Computed values

formula  space group  case  theory  remark  result
WGeSi  I4mm  (110) surface, 7.0 Å film  DFT (PBE)  -  vacuum work function 4.36 eV
Zr4CuHg  P4/mmm  (101) surface, 6.2 Å film  DFT (PBE)  -  surface formation energy 1.66 J/m²
wurtzite BP  P63mc  (10-10) surface, 5.5 Å film  DFT (PBE)  doubtful: it includes the strain energy of another functional's geometry  surface formation energy 1.47 J/m²
NiPtGeSi  P21  -  PET-OMat-S (machine-learned potential)  -  mean atomic volume 14.4 Å³ per atom